DFT results

[DFT (r2SCAN)] InGaZnO₄ (amorphous, quench rate = 3 K/ps), Ga atom (bonded to 4 O; 2.97 Å from the defect) at an O vacancy (charge 0; the missing O was bonded to 2 In and 1 Zn; nearest metals In at 1.8 Å, In at 1.9 Å, Zn at 2.0 Å, Ga at 3.0 Å and Zn at 3.4 Å) (remark: such values missed their lab check; a learned potential made the glass): ⁷¹Ga quadrupole coupling C_Q (eQV_zz/h) = -17.2 MHz, quadrupolar asymmetry = 0.88